First-principles data

DFT (r2SCAN) predicts that Fr2MnI4Cl2 (space group I4/mmm) (remark: doubtful: the cell and its end members may not have kept one structure) has an energy of mixing from Fr2MnCl6 and Fr2MnI6 in the Fm-3m structure of 10.64 meV/atom.